Calculated properties

splitting of surface-bound SiH2I2 into surface-bound SiHI2 and H on the Ni/Si-terminated (111) face of NiSi already carrying 2.6 PF3 adsorbates per square nanometer, 1.16 nm² cell; harmonic transition-state theory on r²SCAN+rVV10//rev-vdW-DF2 (remark: the same calculation in rev-vdW-DF2 missed its lab check on clean surfaces' barriers; an adsorbed state may be short-lived; the barrier may be too high, as the path starts above the reactants' lowest state; the layer rearranges into a higher form than its reference, and a lower one may exist); log10 k_b (s⁻¹ per site, unit coverages) at 300 °C: -7.7
reaction SiCl3N(C(CH3)(NCH3))(CH3)* → SiCl2N(C(CH3)(NCH3))(CH3)* + Cl* on Sc/Si-terminated ScSi(010) (axes c < a < b); harmonic transition-state theory on rev-vdW-DF2 (remark: this method missed its lab check on barriers; no saddle, as the path falls straight to the products; a reactant or product has no intact minimum); log10 k_b (s⁻¹ per site, unit coverages) at 300 °C: -9.3
the reaction Cu(hfac)(cod)* → Cu(cyclo[CH2CH2CHCHCH2CHCHCH])(hfac)* + H* on Al/Cu-terminated θ-CuAl2(101), cod: 1,5-cyclooctadiene, hfac: hexafluoroacetylacetonate; harmonic transition-state theory on RPBE//rev-vdW-DF2 (remark: a bond is so stretched that an adsorbate may be little more than its pieces; it probably has a faster way to split; further bonds break past the saddle); log10 k_b (s⁻¹ per site, unit coverages) at 300 °C: 4.4
reaction TiCpCl3* → TiCpCl2* + Cl* on Si/Ti-terminated Ti5Si3(0001); harmonic transition-state theory on rev-vdW-DF2 (remark: this method missed its lab check on barriers; the program warned about an electronic state; an adsorbate's ring lies on the surface, and has nearly left its metal; the path may rise further; it probably has a faster way to split; only an estimate, as no saddle converged); log10 k_b (s⁻¹ per site, unit coverages) at 300 °C: -11.2
bond scission in WO2* giving WO* + O* on Si-terminated tetragonal WSi2(112) after adsorption of an additional 16.9 Si atoms nm⁻², 1.24 nm² cell; harmonic transition-state theory on RPBE//rev-vdW-DF2 (remark: the surface itself rearranges; the layer rearranges into a lower form than its reference; the layer has a lower arrangement that the search missed); log10 k_b (s⁻¹ per site, unit coverages) at 300 °C: 2.7
surface step Ir(cyclo[CCH2CH2CHCHCH2CH2CH])* → Ir* + cyclo[CCH2CH2CHCHCH2CH2CH]* on N-precovered Ir(111) (3.9 N nm⁻²), 1.03 nm² cell; harmonic transition-state theory on rev-vdW-DF2 (remark: this method missed its lab check on clean surfaces' barriers; the layer rearranges into a higher form than its reference, and a lower one may exist; a lower path may have been missed; DFT didn't follow the whole path; the saddle is mainly another motion than the bond's breaking); log10 k_b (s⁻¹ per site, unit coverages) at 300 °C: 0.9
the reaction CoCl2* → CoCl* + Cl* on Co/Si-terminated CoSi(100) precovered with 8.5 Cl per nm², 1.17 nm² cell; harmonic transition-state theory on rev-vdW-DF2 (remark: this method missed its lab check on clean surfaces' barriers; the surface itself rearranges; the layer rearranges into a higher form than its reference, and a lower one may exist; an adsorbed state may be short-lived; the barrier may be too high, as the path starts above the reactants' lowest state; the products may have a lower form, or attract; only an estimate, as no saddle converged); log10 k_b (s⁻¹ per site, unit coverages) at 300 °C: 7.9
elementary step Co(CH2CHCH2)(CO)3* + * → Co(CH2CHCH)(CO)3* + H* on Co(0001); harmonic transition-state theory on RPBE//rev-vdW-DF2 (remark: it probably has a faster way to split); log10 k_b (s⁻¹ per site, unit coverages) at 300 °C: 5.8; log10 of the fraction of gas-phase collisions with the surface that lead to reaction at 300 °C: -8.2
Si2H6* dissociation to SiH3SiH2* + H* over I-precovered (5.9 nm⁻²), Si-terminated C54-TiSi2(111), 1.36 nm² cell; harmonic transition-state theory on RPBE//rev-vdW-DF2 (remark: the surface itself rearranges; the layer rearranges into a higher form than its reference, and a lower one may exist; the layer has a lower arrangement that the search missed); log10 k_b (s⁻¹ per site, unit coverages) at 300 °C: 9.4
reaction Ru(MeCp)2* + O* → Ru(cyclo[C(CH2)CHCHCHCH])(MeCp)* + OH* on Ru(0001); harmonic transition-state theory on optB88-vdW//rev-vdW-DF2 (remark: the same calculation in rev-vdW-DF2 missed its lab check on barriers; an adsorbate's ring lies on the surface, and has nearly left its metal); log10 k_b (s⁻¹ per site, unit coverages) at 300 °C: -9.3
the reaction Al(CH3)2F* → Al(CH3)F* + CH3* on Rh(100); harmonic transition-state theory on optB88-vdW//rev-vdW-DF2 (remark: the same calculation in rev-vdW-DF2 missed its lab check on barriers; no saddle, as the path falls straight to the products; a reactant or product has no intact minimum); log10 k_b (s⁻¹ per site, unit coverages) at 300 °C: 4.5
bond-breaking step CH3CH2I* → C2H5* + iodine adatom on molybdenum (110) with a preadsorbed N(CH3)2 density of 4.5 nm⁻², 1.12 nm² cell; harmonic transition-state theory on rev-vdW-DF2 (remark: this method missed its lab check on clean surfaces' barriers; the layer rearranges into a higher form than its reference, and a lower one may exist; the barrier may be too low, as DFT didn't follow the whole path); log10 k_b (s⁻¹ per site, unit coverages) at 300 °C: -0.4